- ZnCl2 [R-3m]: vdW-DF-cx computed band gap 4.27 eV
- Mo2RhNiAl4 [R-3m], at 8 GPa: DFT-PBE computed band gap 0.00 eV
- tetragonal TlScF4 [P4/mmm, no. 123]: DFT-PBE computed band gap 4.48 eV
- monoclinic Cu2InAlO4 [C2/m, no. 12], -0.5% (001) biaxial strain: RPBE computed band gap 0.70 eV